formula; system; method; remark; orientationally averaged ε_∞
tetragonal (P42/nmc) Hf0.5Zr0.5O2 with N on 3.12% of the anion sites and compensating vacancies on 1.56% of the O sites; clamped to the polar phase's (111) plane at 0% biaxial strain, in its own lowest orientation, one quasi-random Hf16Zr16O61N2 cell; GGA-PBEsol; not checked against measurements; 5.48
Sc,H-codoped polar orthorhombic ZrO2 (Pca2₁) with Sc on 6.25% of cation sites and H on 3.12% of anion sites; stress-free, one quasi-random Zr30Sc2O62H2 cell; r²SCAN; not checked against measurements; 5.03
Sc-doped tetragonal (P42/nmc) ZrO2 with Sc on 12.5% of cation sites and compensating vacancies on 3.12% of O sites; clamped to the polar phase's (001) plane at 0% biaxial strain, in its own lowest orientation, one quasi-random Zr28Sc4O62 cell; LDA; not checked against measurements; 5.46
P21/c HfO2 with La on 12.5% of the cation sublattice and compensating vacancies on 3.12% of the O sublattice, the dopants filling neighbouring cation planes in sequence, perpendicular to the a axis of the polar phase; stress-free, Hf28La4O62 cell; LDA; not checked against measurements; 4.94